{"compound": "FeCoAs2", "space_group": "Pmn21", "system": "under biaxial strain of +2.4% in the (001) plane", "method": "GGA-PBEsol", "average of the two in-plane principal stresses (tension taken as positive) [GPa]": 7.599}
{"compound": "ThGa", "space_group": "R-3m", "method": "rVV10+SOC", "remark": "doubtful: it relaxed to a cell whose proportions differ from the given one's by over 8%", "enthalpy of formation [eV/atom]": -0.26}